* Ba2Sr2BiSbTe (I212121), light: sun, lifetime: 1, gap: HSE06, bands: semilocal: AMSET (on r2SCAN's bands) electron mobility (μe) of the cell's absorber 13.5 cm²/(V s), hole mobility in the cell 52.6 cm²/(V s)
* ordered Cd0.2Zn0.8Te (I-4m2, No. 119), light: lamp, lifetime: 1, gap: HSE06, bands: semilocal: AMSET (on r2SCAN's bands) electron mobility (μe) of the cell's absorber 659.7 cm²/(V s), hole mobility in the cell 62.4 cm²/(V s)
* MgGeP2 (Pna2_1, No. 33), light: 450, lifetime: 1, gap: HSE06, bands: semilocal: AMSET (on r2SCAN's bands) electron mobility (μe) of the cell's absorber 101.4 cm²/(V s), hole mobility in the cell 192.0 cm²/(V s)
* SnS (P2_13, No. 198), light: lamp, lifetime: 1, gap: HSE06, bands: semilocal: AMSET (on r2SCAN's bands) electron mobility (μe) of the cell's absorber 47.0 cm²/(V s), hole mobility in the cell 44.9 cm²/(V s)
* chalcopyrite LiInTe2, light: 520, lifetime: 1, gap: HSE06, bands: semilocal: AMSET (on r2SCAN's bands) electron mobility (μe) of the cell's absorber 118.1 cm²/(V s), hole mobility in the cell 30.9 cm²/(V s)
* ordered Mg0.25Cd0.75S (I-42m, No. 121), light: 450, lifetime: 1, gap: G0W0, bands: semilocal: AMSET (on r2SCAN's bands) electron mobility (μe) of the cell's absorber 175.5 cm²/(V s), hole mobility in the cell 11.3 cm²/(V s)
* HgIn2Te3I2 (C2, No. 5), light: sun, lifetime: 1, gap: HSE06, bands: semilocal: AMSET (on r2SCAN's bands) electron mobility (μe) of the cell's absorber 93.8 cm²/(V s), hole mobility in the cell 17.2 cm²/(V s)
* MgZn2Se3 (Cmc2_1, No. 36): AMSET (on r2SCAN's bands) electron mobility (μe) of the cell's absorber 281.0 cm²/(V s), hole mobility in the cell 18.4 cm²/(V s)
* monoclinic GeAs: AMSET (on r2SCAN's bands) electron mobility (μe) of the cell's absorber 2524.5 cm²/(V s), hole mobility in the cell 490.3 cm²/(V s)
* ordered Mg0.5Zn0.5Te (P-4m2, No. 115), light: 520, lifetime: 1, gap: HSE06, bands: semilocal: AMSET (on r2SCAN's bands) electron mobility (μe) of the cell's absorber 308.0 cm²/(V s), hole mobility in the cell 35.9 cm²/(V s)
* ordered GaAs0.25P0.75 (P-43m, No. 215): AMSET (on r2SCAN's bands) electron mobility (μe) of the cell's absorber 505.4 cm²/(V s), hole mobility in the cell 258.8 cm²/(V s)
* CuMg2AlTe4 (I-4, No. 82), light: 450, lifetime: 1, gap: HSE06, bands: semilocal: AMSET (on r2SCAN's bands) electron mobility (μe) of the cell's absorber 462.1 cm²/(V s), hole mobility in the cell 49.8 cm²/(V s)
* Cs3BiTe3 (P2_13, No. 198), light: 520, lifetime: 1, gap: HSE06, bands: semilocal: AMSET (on r2SCAN's bands) electron mobility (μe) of the cell's absorber 1.0 cm²/(V s), hole mobility in the cell 1.2 cm²/(V s)
* ordered In0.25Ga0.75N (Pmc2_1, No. 26), light: 520, lifetime: 1, gap: HSE06, bands: semilocal: AMSET (on r2SCAN's bands) electron mobility (μe) of the cell's absorber 1994.6 cm²/(V s), hole mobility in the cell 65.6 cm²/(V s)
* Cu10In4Ga5AlS20 (I-4): AMSET (on r2SCAN's bands) electron mobility (μe) of the cell's absorber 614.4 cm²/(V s), hole mobility in the cell 35.2 cm²/(V s)
* Li2AgAsS4 (I-4, No. 82), light: 520, lifetime: 1, gap: HSE06, bands: semilocal, shift: -0.34: AMSET (on r2SCAN's bands) (remark: with an input set by hand) electron mobility (μe) of the cell's absorber 13.6 cm²/(V s), hole mobility in the cell 8.6 cm²/(V s)